Simulation summary

Task: estimate the anisotropic Eliashberg theory in PBEsol result for NbRhSi in Pnma.
Answer: superconducting transition temperature from anisotropic Eliashberg theory 0.0 K

Q: What does anisotropic Eliashberg theory in PBEsol give for MoNiB2 in Pnma?
A: The superconducting transition temperature from anisotropic Eliashberg theory is 0.0 K.

Q: What does anisotropic Eliashberg theory in PBEsol give for Zr6ZnBi2 in P-62m?
A: The superconducting transition temperature from anisotropic Eliashberg theory is 0.0 K.

Task: estimate the anisotropic Eliashberg theory in PBEsol result for CuAs in P6_3/mmc.
Answer: superconducting transition temperature from anisotropic Eliashberg theory 3.6 K

Q: What does anisotropic Eliashberg theory in PBEsol give for BiSc2O2 in I4/mmm?
A: The superconducting transition temperature from anisotropic Eliashberg theory is 0.7 K.

Q: What does anisotropic Eliashberg theory in PBEsol give for HoCd2 in P6/mmm?
A: The superconducting transition temperature from anisotropic Eliashberg theory is 0.5 K.

Task: estimate the anisotropic Eliashberg theory in PBEsol result for ScMoSi in Pnma.
Answer: superconducting transition temperature from anisotropic Eliashberg theory 0.0 K

Q: What does anisotropic Eliashberg theory in PBEsol give for PtTe5 in P2/m?
A: The superconducting transition temperature from anisotropic Eliashberg theory is 0.2 K.